DFT results

CeFe₃B₂ (space group Cmmm) was studied in DFT-r2SCAN, where its reflectance (450 nm) equals 50 %, its reflectance (550 nm) equals 54 %, its reflectance (633 nm) equals 58 % and its reflectance (650 nm) equals 58 %. Within DFT-r2SCAN, cubic Rh$_2$Cm$_2$O$_7$ (space group #227) is found to have a reflectance (450 nm) of 32 %, a reflectance (550 nm) of 22 %, a reflectance (633 nm) of 16 % and a reflectance (650 nm) of 15 %. Within r2SCAN+rVV10, PtTe2I (space group C2/m) is found to have a reflectance (450 nm) of 63 %, a reflectance (550 nm) of 59 %, a reflectance (633 nm) of 50 % and a reflectance (650 nm) of 49 %. kotulskite (PdTe) (space group P63/mmc) was studied in DFT-r2SCAN, where its reflectance (450 nm) equals 62 %, its reflectance (550 nm) equals 79 %, its reflectance (633 nm) equals 76 % and its reflectance (650 nm) equals 75 %. Within DFT-r2SCAN, hexagonal Zr$_2$Ir$_3$Ga intermetallic (space group #194) is found to have a reflectance (450 nm) of 52 %, a reflectance (550 nm) of 55 %, a reflectance (633 nm) of 58 % and a reflectance (650 nm) of 59 %. Within DFT-r2SCAN, monoclinic La$_2$PtCu intermetallic (space group #11) is found to have a reflectance (450 nm) of 39 %, a reflectance (550 nm) of 47 %, a reflectance (633 nm) of 53 % and a reflectance (650 nm) of 54 %. monoclinic CH$_3$NH$_3$InI$_3$ (space group #6) was studied in r2SCAN+rVV10, where its reflectance (450 nm) equals 15 %, its reflectance (550 nm) equals 12 %, its reflectance (633 nm) equals 11 % and its reflectance (650 nm) equals 10 %. Zr4C3 (space group C2/m) was studied in DFT-r2SCAN, where its reflectance (450 nm) equals 39 %, its reflectance (550 nm) equals 40 %, its reflectance (633 nm) equals 43 % and its reflectance (650 nm) equals 43 %. tetragonal MgPd$_3$B (magnesium palladium boride) (space group #127) was studied in DFT-r2SCAN, where its reflectance (450 nm) equals 51 %, its reflectance (550 nm) equals 56 %, its reflectance (633 nm) equals 60 % and its reflectance (650 nm) equals 61 %. trigonal NiPtTe$_2$ (nickel platinum telluride) (space group #156) was studied in r2SCAN+rVV10, where its reflectance (450 nm) equals 30 %, its reflectance (550 nm) equals 57 %, its reflectance (633 nm) equals 55 % and its reflectance (650 nm) equals 55 %. Ca2Zn3Ga5 (space group P-4m2) was studied in DFT-r2SCAN, where its reflectance (450 nm) equals 59 %, its reflectance (550 nm) equals 60 %, its reflectance (633 nm) equals 63 % and its reflectance (650 nm) equals 62 %. hexagonal Ag$_6$InBi intermetallic (space group #187) was studied in DFT-r2SCAN, where its reflectance (450 nm) equals 68 %, its reflectance (550 nm) equals 66 %, its reflectance (633 nm) equals 75 % and its reflectance (650 nm) equals 76 %. hexagonal MgPd$_3$Au$_2$ intermetallic (space group #189) was studied in DFT-r2SCAN, where its reflectance (450 nm) equals 55 %, its reflectance (550 nm) equals 56 %, its reflectance (633 nm) equals 57 % and its reflectance (650 nm) equals 58 %. Ni3Ir (space group I4/mmm) was studied in DFT-r2SCAN, where its reflectance (450 nm) equals 66 %, its reflectance (550 nm) equals 68 %, its reflectance (633 nm) equals 70 % and its reflectance (650 nm) equals 70 %. cubic Cs$_4$NaU$_3$O$_{12}$ (cesium sodium uranium oxide) (space group #229) was studied in DFT-r2SCAN, where its reflectance (450 nm) equals 19 %, its reflectance (550 nm) equals 15 %, its reflectance (633 nm) equals 13 % and its reflectance (650 nm) equals 12 %. Within r2SCAN+rVV10, tetragonal Ag1 Se1 Te2 (space group #139) is found to have a reflectance (450 nm) of 73 %, a reflectance (550 nm) of 87 %, a reflectance (633 nm) of 89 % and a reflectance (650 nm) of 89 %. Within r2SCAN+rVV10, tetragonal CaLa$_2$InO (calcium lanthanum indium oxide) (space group #123) is found to have a reflectance (450 nm) of 48 %, a reflectance (550 nm) of 50 %, a reflectance (633 nm) of 54 % and a reflectance (650 nm) of 53 %. monoclinic Ge5 La5 Si2 (space group #12) was studied in DFT-r2SCAN, where its reflectance (450 nm) equals 50 %, its reflectance (550 nm) equals 52 %, its reflectance (633 nm) equals 52 % and its reflectance (650 nm) equals 52 %. Within DFT-r2SCAN, hexagonal Ta$_6$CoGa$_2$ intermetallic (space group #189) is found to have a reflectance (450 nm) of 52 %, a reflectance (550 nm) of 54 %, a reflectance (633 nm) of 55 % and a reflectance (650 nm) of 56 %. Within DFT-r2SCAN, Ba2Sr2Zn3 (space group R-3m) is found to have a reflectance (450 nm) of 49 %, a reflectance (550 nm) of 55 %, a reflectance (633 nm) of 52 % and a reflectance (650 nm) of 53 %. monoclinic Ba$_2$Al$_3$Si$_2$ (barium aluminum silicide) (space group #12) was studied in DFT-r2SCAN, where its reflectance (450 nm) equals 49 %, its reflectance (550 nm) equals 45 %, its reflectance (633 nm) equals 46 % and its reflectance (650 nm) equals 45 %. hexagonal Zr$_6$MnSi$_2$ (zirconium manganese silicide) (space group #189) was studied in DFT-r2SCAN, where its reflectance (450 nm) equals 49 %, its reflectance (550 nm) equals 52 %, its reflectance (633 nm) equals 55 % and its reflectance (650 nm) equals 56 %. tetragonal Zr$_4$N$_5$ (zirconium nitride) (space group #87) was studied in DFT-r2SCAN, where its reflectance (450 nm) equals 34 %, its reflectance (550 nm) equals 27 %, its reflectance (633 nm) equals 19 % and its reflectance (650 nm) equals 18 %. Within DFT-r2SCAN, HfZrPd2 (space group Amm2) is found to have a reflectance (450 nm) of 45 %, a reflectance (550 nm) of 51 %, a reflectance (633 nm) of 56 % and a reflectance (650 nm) of 56 %.